Calculated properties

| Compound | Symmetry | Case | Functional | Remark | Result |
|---|---|---|---|---|---|
| monoclinic HfO2 | P21/c | F on O's site next to Zr on Hf's site, in its lowest form at each charge | DD-r2SCAN | its two charges lie on unlike sites or axes; not checked against measurements | (+/0) defect level above the top of the valence band 5.69 eV; pressure coefficient of ε(+1/0) − E_V 23 meV/GPa; d[E_C − ε(+1/0)]/dP -16 meV/GPa |
| 4H-SiC | P63mc | Si on C's site next to interstitial H, on the quasi-cubic site of C, net spin 1 μB at charge 0 and 0 μB at charge -1, in a metastable form at charge 0 | hybrid DFT (HSE06) | one charge is never the lowest (negative U) | (0/−) defect level above the top of the valence band 1.48 eV; (0/−) defect level below the bottom of the conduction band 1.66 eV |